First-principles data

[r2SCAN meta-GGA] FeLi3O4 [Cmmm]: calculated direct band gap = 0.18 eV
[r2SCAN0] BOF [P4_1]: calculated direct band gap = 10.24 eV, calculated density = 2.08 g/cm^3, energy above the lowest-energy combination of other phases = 40 meV/atom
[HSE06 hybrid DFT] BiMg2Rb2Sb [P4mm]: calculated direct band gap = 1.42 eV
[HSE06 hybrid DFT] ZrS2I2 [C2/m]: calculated direct band gap = 2.16 eV
[HSE06 hybrid DFT] KBS2O8 [P1]: calculated direct band gap = 8.46 eV
[DFT (PBE)] Cs2Ni2CrS4 [Cmcm]: calculated direct band gap = 0.73 eV
[DFT (PBE)] KI3 [I-4m2]: calculated direct band gap = 1.11 eV
[HSE06 hybrid DFT] CsBH4S4 [Cc]: calculated direct band gap = 5.17 eV
[HSE06 hybrid DFT] Re3GeAs6 [R-3m]: calculated direct band gap = 1.22 eV
[HSE06 hybrid DFT] RbI3 [Pa-3]: calculated direct band gap = 2.79 eV
[HSE06 hybrid DFT] NaCrH4 [P21]: calculated direct band gap = 4.13 eV
[r2SCAN0] BeLiF3 [Pbca]: calculated direct band gap = 12.16 eV, calculated density = 2.66 g/cm^3, energy above the lowest-energy combination of other phases = -1 meV/atom
[r2SCAN+D4] PtBrCl [P21]: calculated direct band gap = 1.37 eV
[r2SCAN+U] InTaF6 [R-3]: calculated direct band gap = 4.13 eV
[HSE06 hybrid DFT] Sc2SeS2 [Immm]: calculated direct band gap = 2.54 eV
[r2SCAN meta-GGA] Mn2LiSbO6 [R3]: calculated direct band gap = 1.09 eV